First-principles data

the reaction CHNH* → CH* + NH* on Ru(0001) by RPBE//rev-vdW-DF2 (remark: not checked against measurements) => reaction energy (each species adsorbed separately) -0.88 eV
bare W(110), reaction MoCl5 → MoCl4* + Cl* at a full inhibitor layer of pyridine (bound by pyridine → C5H4N* + ½ H2; 4.7 per nm²), 1.48 nm² cell by r2SCAN+rVV10 (remark: not checked against measurements; the inhibitors move aside, over an unknown barrier) => reaction energy (from the separated reactants to the adsorbed products) -1.86 eV
reaction Cu(dmap)* + H* → Cu* + Hdmap* on Cu(111), Hdmap: 1-dimethylamino-2-propanol, dmap: 1-dimethylamino-2-propoxide by r2SCAN+rVV10//rev-vdW-DF2 (remark: this method puts whole depositions too far uphill) => reaction energy (each species adsorbed separately) 0.93 eV
cyclo[CCCH2CH2CCHCH2CH]* → cyclo[CCCH2CHCCHCH2CH]* + H* on Ir(111) by rev-vdW-DF2 (remark: not checked against measurements) => reaction energy (each species adsorbed separately) 0.06 eV
H transfer from adsorbed CH3CH2CH2CH2 to the Ni/Si-terminated NiSi(010) surface (unit cell with b < a < c) to give CH3CH2CH2CH* and H* by optB88-vdW//rev-vdW-DF2 (remark: not checked against measurements) => reaction energy (each species adsorbed separately) -0.03 eV
a-SiO2 with an OH site density of 4.1 sites/nm², reaction O-H* + Ru(EtCp)(dmpd) → O-Ru(EtCp)* + Hdmpd (Ru(EtCp)(dmpd) = (2,4-dimethylpentadienyl)(ethylcyclopentadienyl)ruthenium), A = 1.45 nm² per cell by HSE06-D3(BJ)//r2SCAN+rVV10 (remark: not checked against measurements; one patch of a glass that a learned potential made; the slab has a lower form) => reaction energy (from the separated reactants to the adsorbed products) -0.90 eV, reaction energy (from the separated reactants to the separated products) 0.80 eV, reaction energy (from the separated reactants to the separated products, with the surface annealed) 0.65 eV, desorption energy of the gaseous product 1.70 eV
decomposition of surface-bound CHCCH to surface-bound CHCC and hydrogen adatom on Mo(111) by r2SCAN+rVV10//rev-vdW-DF2 (remark: not checked against measurements) => reaction energy (each species adsorbed separately) -0.38 eV
clean C54-TiSi2(001), reaction [C4H9O3P]H* + MoCl5 → [C4H9O3P]MoCl4* + HCl at a full inhibitor layer of butylphosphonic acid (bound by BuPO3H2 → PC4H10O3* + H*; 3.8 per nm²), A = 1.57 nm² per cell by optB88-vdW//r2SCAN+rVV10 (remark: not checked against measurements; the separated products may be too high; the slab has a lower form) => reaction energy (from the separated reactants to the separated products) -0.01 eV
borosilicate glass with four B to 15 Si (modelled as Si30B8O72), reaction B-O + NH3 → B-NH2 + H-O of one molecule with one B-O bond, lowest found in a search over such bonds by PBE0-D3(BJ) on r2SCAN+rVV10 geometries (remark: the same calculation in r2SCAN+rVV10 missed its lab check on reaction energies; the glass is a bond-switching model) => reaction energy (from the free gas and the empty glass, negative if favourable) -0.66 eV
CoCl2* + H* → CoCl* + HCl* step on the (110) surface of CoAl with mixed Al/Co termination by rev-vdW-DF2 (remark: this method puts whole depositions too far uphill; the program warned about an electronic state) => reaction energy (each species adsorbed separately) 1.48 eV
Al(CH3)Cl2(ads) → AlCl2(ads) + CH3(ads) on γ-TiAl(110) with Al termination by RPBE//rev-vdW-DF2 (remark: this method puts whole depositions too far uphill) => reaction energy (each species adsorbed separately) 0.24 eV
reaction Ti(N(CH3)2)3(NH2)(Cp)* + H* → Ti(N(CH3)2)2(NH2)(Cp)* + HN(CH3)2* on N/Ti-terminated TiN(100) by optB88-vdW//rev-vdW-DF2 (remark: this method puts whole depositions too far uphill) => reaction energy (each species adsorbed separately) -1.78 eV
a-HfO2 with an OH site density of 6.7 sites/nm², reaction SiMe2(nBu)(NMe2) → SiMe2(nBu)* + NMe2* (SiMe2(nBu)(NMe2) = butyl(dimethylamino)dimethylsilane), A = 1.19 nm² per cell by ωB97M-V//r2SCAN+rVV10 (remark: not checked against measurements; one patch of a glass that a learned potential made) => reaction energy (from the separated reactants to the adsorbed products) 0.16 eV
fragmentation of adsorbed Al(CH3)3Cl into Al(CH3)2Cl and CH3 adspecies on Al-terminated RuAl(100) by rev-vdW-DF2 (remark: this method puts whole depositions too far uphill; an adsorbate has partly split) => reaction energy (each species adsorbed separately) -0.18 eV
amorphous SiBCN with 8% H (modelled as Si28B24N54C8H10), reaction B-N + H2 → B-H + H-N of one molecule with one B-N bond, at one 1.4 Å bond picked as typical, with the attacked B bonded to 2 N and 1 C, and the leaving N to 1 H, 1 B and 1 Si at angles of 120° and 123° to the bond by PBE0-D3(BJ) on r2SCAN+rVV10 geometries (remark: the same calculation in r2SCAN+rVV10 missed its lab check on reaction energies; the glass is a bond-switching model; this glass's gap and easiest reactions may be those of defects; the attacked bond doesn't fully break) => reaction energy (from the free gas and the empty glass, negative if favourable) 0.47 eV
Co(CH2CCH2)(CO)2(a) → Co(CO)2(a) + CH2CCH2(a) on the cobalt (0001) surface by r2SCAN+rVV10//rev-vdW-DF2 (remark: this method puts whole depositions too far uphill; its magnetic state may differ from rev-vdW-DF2's; the program warned about an electronic state) => reaction energy (each species adsorbed separately) 0.21 eV